We ran collision-limit rate theory on ωB97M-V//ωB97X-D3(BJ) on the gas-phase ligand exchange Ni(CH2CHCH2)Cp + In(CH3)3 → Ni(CH3)Cp + In(CH2CHCH2)(CH3)2 (remark: not checked against measurements; no saddle was found, and the real rate may be far lower; one step's saddle wasn't found in DFT; needs a change of spin, so may be far slower; another path, which needs no crossing of spins, may set the rate) and found that its upper-bound log10 k_inf (triplet pathway, T = 100 °C, k_inf in cm3 molecule-1 s-1) is -21.8, its upper-bound log10 k_inf (triplet pathway, T = 200 °C, k_inf in cm3 molecule-1 s-1) is -18.8, its upper-bound log10 k_inf (triplet pathway, T = 300 °C, k_inf in cm3 molecule-1 s-1) is -16.8 and its upper-bound log10 k_inf (triplet pathway, T = 400 °C, k_inf in cm3 molecule-1 s-1) is -15.4.
When a Co-on-Cd substitution (CoCd) in zincblende CdTe in F-43m (ground-state configuration in each charge state) is calculated with HSE06 (remark: not checked against measurements), the relaxation volume ΔV_rel of the 0 charge state is -15.7 Å^3, the rate of change of formation energy with (001) in-plane biaxial tensile strain at charge 0 is 27 meV/% and the dE_f/dε (uniaxial stress ∥ [110], tensile ε > 0, q = 0) is 14 meV/%.
When a Si atom (bonded to 2 H and 2 I, and to N of the surface) of intact adsorbed SiH2I2 on Si(100)-(2×1), with one NH2 and one H on each dimer, and every NH2 on the same side of the row (coverage 0.85 per nm²) is calculated with r2SCAN+rVV10 (remark: at best metastable, as a reacted form is lower), the d_min(Si–H) is 1.47 Å, the maximum bond distance r_max(Si–H) is 1.48 Å, the d_min(Si–I) is 2.50 Å, the maximum bond distance r_max(Si–I) is 2.64 Å, the bond length between adsorbate Si and surface N is 2.06 Å and the height relative to the topmost heavy atom of the surface before adsorption is 1.3 Å.
We ran r2SCAN on an O atom (bonded to 4 In; 3.11 Å from the defect) at interstitial H (charge -1; as H on metal; nearest metals In at 1.9 Å, In at 2.0 Å, In at 2.8 Å, In at 3.0 Å and In at 3.3 Å) in amorphous-phase In2O3 (remark: such values missed their lab check; a learned potential made the glass; usually not the lowest form at this charge) and found that its ¹⁷O QCC (C_Q) is -2.18 MHz and its EFG asymmetry parameter η is 0.85.
When one impact of a neutral 50 eV Ar atom on Si3N4 (amorphous, rearranged, with NH2 and NH) (impact at θi = 55°, aimed 1.34 Å off H lying 2.4 Å below the top and 1.36 Å off N lying 3.0 Å below the top, slab held at 0 K, depths counted downward from the highest host atom, negative above it) is calculated with r2SCAN molecular dynamics (remark: one trajectory, not a mean; a learned potential made the glass), the kinetic energy of the substrate at t = 0.8 fs is 0.00 eV, the kinetic energy of the substrate at t = 5 fs is 0.00 eV, the kinetic energy of the substrate at t = 9.2 fs is 0.00 eV, the kinetic energy of the substrate at t = 13.4 fs is 0.02 eV, the kinetic energy of the substrate at t = 17.6 fs is 0.17 eV and the kinetic energy of the substrate at t = 22 fs is 1.19 eV.
We ran r2SCAN ΔSCF on r2SCAN+rVV10 geometries on a surface Ti atom (bonded to 5 N, and to Br of the adsorbate; level with the adsorbate-free surface's top heavy atom; one of 4 alike) beside intact adsorbed SiBr4 on clean TiN(100) (adsorption density 0.86 nm⁻²) (remark: its lab check passed, but had no case like this; partly dissociated, with a bond stretched by over 18%; its calibration, in a metal, may not carry over; at best metastable, as a reacted form is lower) and found that its Ti 2p3/2 BE (vs. EF, one-point calibration to experiment) is 454.93 eV.
When Ga vacancy near the pseudomorphic Al0.5Ga0.5N/GaN(0001) interface (4.2 Å into the GaN from interface 2, the N face, (000-1), of GaN against Al0.5Ga0.5N, at a site bonded to 4 N, Fermi level at the VBM of GaN, against α-Ga) is calculated with HSE06 (remark: one site in one model; the defect moves or rebonds away from this site; a hybrid's energy for a metal is a doubtful reference; not checked against measurements), the formation energy, charge state +4 is 5.09 eV, the formation energy, charge state +3 is 5.27 eV and the formation energy, charge state +2 is 6.21 eV.
When the reaction AsHC(CH3)3* → AsH* + H* + CH2C(CH3)2(g) (β-hydride elimination; the group's β H atom goes to a surface Ge atom that is two bonds from its site) at the two atoms of one dimer (Ge-AsHC(CH3)3 and Ge-H) on Ge(001)-(2×1), bare except at the reaction site (surface supercell of 2.56 nm²) is calculated with r2SCAN+rVV10 (remark: not checked against measurements), the overall reaction energy, products separated is 1.34 eV, the reaction energy ΔE before by-product desorption, products adsorbed is 0.92 eV and the desorption energy of the gas-phase product is 0.42 eV.
We ran LC-ωPBE-D3(BJ)/SMD//B3LYP-D4 with no outer waters on [NiBr(H2O)5]⁺ + Br⁻ ⇌ [NiBr2(H2O)4] + H2O in water (remark: the same calculation in ωB97M-V/SMD missed its lab check; the method's mean absolute error on like measurements is 10.4 log units) and found that its log10 of the complex formation constant at 25 °C is 4.6.
We ran one-shot HSE06 on r2SCAN+rVV10 orbitals and geometries on an isolated slab with 8 metal-atom layers built from bulk antipolar Pbca ZrO2 in the (210) orientation (indexed with a = 10.1 Å, b = 5.3 Å, c = 5.1 Å, coverage of 3 H2O per 74 Å² on each surface) (remark: this method missed its lab check; sensitive to the arrangement of H; the k-mesh can miss a band edge) and found that its mean bulk-based ionization potential (IP) of the top and bottom surfaces is 7.36 eV.
When the removal of one surface atom as AlO(g) on O-covered RuAl(110) at a coverage of 12.0 O atoms/nm², starting from the clean surface (cell area 1.00 nm²) is calculated with rev-vdW-DF2//r2SCAN+rVV10 (remark: not checked against measurements; a rebuilt layer, which a real surface needn't reach; an upper bound; r2SCAN+rVV10's magnetism here may be an artefact), the energy required for removal at the least strongly held site found, any ligands being taken from the surface is 6.26 eV.
We ran r2SCAN+rVV10 on a free-standing (-111) film of 6 cation layers cut from monoclinic (P21/c) HfO2 (with 2 H2O taken up on each face, doped with 1 La for Hf and 1 interstitial H per 44 Å² cell, dopants in the outermost cation layer) (remark: not checked against measurements) and found that its average bond-vector distortion on doping, cation layer 1 counted from the dopant side is 0.38 Å, its average bond-vector distortion on doping, cation layer 2 counted from the dopant side is 0.07 Å, its average bond-vector distortion on doping, cation layer 3 counted from the dopant side is 0.02 Å, its average bond-vector distortion on doping, cation layer 4 counted from the dopant side is 0.01 Å, its average bond-vector distortion on doping, cation layer 5 counted from the dopant side is 0.00 Å and its average bond-vector distortion on doping, cation layer 6 counted from the dopant side is 0.00 Å.
We ran harmonic transition-state theory on optB88-vdW//rev-vdW-DF2 on the reaction Ru(CH2CHCHCH2)(PhEt)* + O* → Ru(CH2CHCHCH2)* + cyclo[C(CH2CH3)(O)CHCHCHCHCH]* on Ru(0001) (PhEt: ethylbenzene) (remark: the same calculation in rev-vdW-DF2 missed its lab check on barriers; a bond is so stretched that an adsorbate may be little more than its pieces; the saddle is only one stage's, and another may be higher; a lower path, on which other bonds change too, may exist; the barrier may be far too high, as the path may not begin at the reactant's lowest pose; the path may not begin at the reactant's pose; DFT didn't follow the whole path) and found that its log10 of the forward rate constant in s⁻¹ at 200 °C, per site at unit coverages is -8.4, its log10 of the forward rate constant in s⁻¹ at 300 °C, per site at unit coverages is -4.8 and its log10 of the forward rate constant in s⁻¹ at 400 °C, per site at unit coverages is -2.2.
When the reaction Al(C2H5)3F* → Al(C2H5)2F* + C2H5* on Al-terminated D023-ZrAl3(110) is calculated with RPBE//rev-vdW-DF2, the activation barrier relative to the adsorbed reactant is 0.44 eV.
When an O atom (bonded to 1 In, 1 Ga and 1 Zn; 2.80 Å from the defect) at an O vacancy with one H 4.2 Å away (charge -1; as H on metal; the missing O was bonded to 1 In and 3 Zn; the metals nearest to the vacant site are Ga at 1.5 Å, In at 1.8 Å, Zn at 2.5 Å, Zn at 2.6 Å and Zn at 3.3 Å) in a-InGaZnO (In:Ga:Zn = 1:1:4) is calculated with r2SCAN (remark: such values missed their lab check; a learned potential made the glass; metals trap two of the electrons, and in HSE06 such forms are almost never as stable as charge +1), the ¹⁷O QCC (C_Q) is 5.17 MHz and the EFG asymmetry parameter η is 0.46.
We ran ωB97M-V/SMD//B3LYP-D4 on the fourth transition state in the aqueous cleavage of the Ti-N bond of Ti(OH)3-NHTi(OH)3 (a cluster model of the oxidised surface of a nitride of Ti) by H2O2 (keeping its O-O bond) (3 further explicit waters, etchant at 1 mol/L, a path on which the metal first binds the new group; at this point: Ti-N breaks and H transfer) and found that its bond order (Wiberg) of the Ti–N linkage to the departing fragment is 0.07, its intrinsic atomic orbital partial charge on the central titanium atom is 1.46 e and its IAO charge on the leaving N is -0.92 e.
When C on N's site next to Mg on B's site in BN in F-43m (charge -1, spin 1/2, about C3v symmetry, nucleus: B with 4 N at 1.56 to 1.57 Å, 2.71 Å from the atom with the most spin, mean of 3 alike) is calculated with HSE06, the ¹¹B nuclear quadrupole coupling eQV_zz/h is 0.07 MHz, the net spin within the atom's Voronoi cell is -0.001 electrons and the p-projected spin magnetization within the atom's PAW sphere is -0.001 electrons.
When C on O's site next to Y on Zr's site in HfZrO4 in Pc (polar orthorhombic phase, Hf and Zr in alternate (001) planes, charge +2, at a 4-fold site of O, C1 symmetry, local vibrational mode: the 2nd highest of 2, an asymmetric O-C-O stretch) is calculated with RPBE at r2SCAN's lattice (remark: its lab check passed, but had no case like this), the ω_harm is 977 cm-1.
When gaseous CoF(iPr-amd)⁺ (quintet, cation of: (N,N'-diisopropylacetamidinato)fluorocobalt) is calculated with ωB97M-V//ωB97X-D3(BJ) (remark: the triplet is spin-contaminated, so the true gap may differ much; a ground state's spin is unsure), the electronic energy of the S = 1 state relative to the S = 2 state is 0.08 eV.
When a C atom (bonded to 3 H and N; one of 6 alike) of intact adsorbed HfCp(NMe2)3 on bare Cu(100) (coverage 0.99 per nm²) is calculated with RPBE ΔSCF on r2SCAN+rVV10 geometries (remark: not checked against measurements), the work-function-corrected C 1s BE shift (adsorbate-free surface Φ added) relative to C coordinated to 3 H and one N in tris(dimethylamino)cyclopentadienylhafnium vapor is -0.56 eV.
We ran r2SCAN on a Mn-on-In substitution (MnIn) in wurtzite InN in P6_3mc and found that its nearest-neighbor Mn-N distance (charge state +2) is 1.82 Å and its manganese displacement from the lattice site in the +2 charge state is 0.01 Å.
We ran r2SCAN molecular dynamics on the recoil ejection of AlF3 from the surface of fluorinated α-Al2O3(1-102), with 8.2 terminal F and 8.2 bridging F per nm² (kick along the outward normal to the group AlF3 as a whole with ligands that it shared with its neighbours, which has 3 Al-O and 4 F-Al bonds to the surface and whose Al lies 1.57 Å below the highest atom, 1.22 nm² cell at 0 K, one trajectory after a recoil of 9.952 eV) (remark: may be off, as the trajectory didn't conserve energy well) and found that its ΔE_pot(t = 12.6 fs) is 2.12 eV, its ΔE_pot(t = 24.73 fs) is 3.81 eV, its ΔE_pot(t = 42.53 fs) is 4.43 eV, its ΔE_pot(t = 62.77 fs) is 6.01 eV, its ΔE_pot(t = 89.35 fs) is 6.11 eV and its ΔE_pot(t = 121.43 fs) is 7.03 eV.
We ran r2SCAN on an O atom (bonded to 1 In and 2 Ga; 2.96 Å from the defect) at interstitial H (charge -1; as a hydroxyl; nearest metals Ga at 2.5 Å, In at 2.7 Å, In at 2.8 Å, In at 3.2 Å and Ga at 3.2 Å) in a-InGaZnO (In:Ga:Zn = 1:4:1) (remark: not checked against measurements; a learned potential made the glass; metals trap two of the electrons, and in HSE06 such forms are almost never as stable as charge +1; without the cell's charged background, about 0.2 eV higher per unit of positive charge; with the core hole its sign may differ) and found that its initial-state chemical shift of the O 1s binding energy from its mean in the defect-free film is 0.23 eV and its O 1s binding energy shift without final-state effects, relative to the same atom in the absence of the defect is 0.04 eV.
We ran LAK on r2SCAN geometries on an O atom (bonded to 3 Ga; 3.85 Å from the defect) (the higher in coupling of 2 such) at an O vacancy (charge +2; the missing O was bonded to 3 Ga; nearest metals Ga at 1.7 Å, Ga at 2.1 Å, Ga at 2.8 Å, Ga at 3.1 Å and Ga at 3.6 Å) in amorphous-phase Ga2O3 (remark: such values missed their lab check; a learned potential made the glass; includes a lasting rearrangement of the glass) and found that its ¹⁷O QCC (C_Q) is 5.13 MHz.
We ran LAK on r2SCAN geometries on an O atom (bonded to 1 In and 4 Zn; 3.24 Å from the defect) at an O vacancy with one H 2.4 Å away (charge -1; as H on metal; the missing O was bonded to 1 In and 3 Zn; the metals nearest to the vacant site are In at 1.7 Å, Zn at 1.8 Å, Zn at 2.0 Å, Zn at 2.3 Å and In at 3.3 Å) in amorphous In-Zn oxide (In:Zn = 1:3) (remark: such values missed their lab check; a learned potential made the glass; it may ionize in a larger cell; metals trap two of the electrons, and in HSE06 such forms are almost never as stable as charge +1) and found that its ¹⁷O QCC (C_Q) is 2.31 MHz.
We ran rev-vdW-DF2 on the reaction CH3OH* + O* → CH3O* + OH* on Mo(110) precovered with 10.7 O per nm² (1.12 nm² cell) (remark: the layer has a lower arrangement that the search missed; the layer rearranges into a higher form than its reference, and a lower one may exist) and found that its transition-state O–H bond length for the bond being broken is 1.29 Å, its r(H···O) of the newly forming bond in the transition structure is 1.17 Å, its rigid-slab imaginary frequency at the first-order saddle point, given as a positive number is 964 cm-1, its net charge on the adsorbate at the saddle point (Bader partitioning) is -1.03 e and its ZPE correction to Ea,fwd is -0.12 eV.
When Sn-substituted cubic SrTiO3 (Pm-3m) ([Sn] = 6.2×10²⁰ cm⁻³, 3.7% of Ti sites) (neutral dopants arranged periodically, fixed undoped r2SCAN cell, without spin-orbit interaction) is calculated with LAK on r2SCAN geometries (remark: not checked against measurements; forms that distort the whole host were lower), the VBM shift upon doping, with host-core alignment is -0.015 eV, the VBM spectral weight is 100 %, the Sn contribution to the valence band maximum is 0.0 %, the energy shift of the bottom of the conduction band on doping, with the cores of the host atoms lined up is 0.028 eV, the Bloch spectral weight of the CB edge is 82 % and the CBM weight on Sn is 0.0 %.
When the reaction Cd* + 2 F* + 2 SiBr4(g) → Cd vacancy + CdBr2(g) + 2 SiFBr3(g) at a top Cd atom (originally bonded to 7 F) on (111) CdF2 surface (cell area 1.50 nm²) is calculated with HSE06-D3(BJ)//r2SCAN+rVV10 (remark: r2SCAN+rVV10 missed its lab check on which materials etch), the energy of the overall reaction per atom removed is 1.03 eV.
We ran r2SCAN on HSE06 geometries on Al on Si's site next to O on C's site in 4H-SiC in P63mc (4H polytype, charge 0, spin 1/2, on the hexagonal site of C and the quasi-cubic site of Si, about C1 symmetry, nucleus: Si with 4 C at 1.87 to 1.89 Å, 2.9 Å from the atom with the most spin, the 3rd highest in isotropic coupling's size of 3 such) and found that its net spin within the atom's Voronoi cell is 0.030 electrons.
We ran r2SCAN on HSE06 geometries on Cd on Si's site in zinc-blende SiGe in F-43m (an ordered alloy, charge -1, spin 1/2, about Cs symmetry, nucleus: Si with 4 Ge at 2.38 to 2.41 Å, 6.24 Å from the atom with the most spin) (remark: sensitive to the k-mesh) and found that its net spin within the atom's Voronoi cell is 0.021 electrons.
When an excess Rh atom in non-crystalline GeO2 (charge +2 e, most stable site in each amorphous cell, cell-averaged) is calculated with r2SCAN (remark: a learned potential made the glass), the Rh Bader charge is 1.12 e and the total magnetization is 1 μ_B.
We ran r2SCAN+rVV10 on initially bare hexagonal La2O3(0001) after adsorption of 5.8 HF per nm² (cell area 1.20 nm²) (remark: a rebuilt layer, which a real surface needn't reach) and found that its mean Bader charge of lifted surface O bonded to 1 H from the added atoms, before modification is -1.43 e, its mean Bader charge after the modification, lifted surface O bonded to 1 H of the added atoms is -1.32 e, its d_avg of uncleaved oxygen–lanthanum back bonds before the surface is modified (surface O subsequently raised and coordinated by 1 added H) is 2.721 Å and its mean bond length after surface treatment for the retained back bonds to lanthanum of a lifted surface oxygen atom binding 1 added H is 2.627 Å.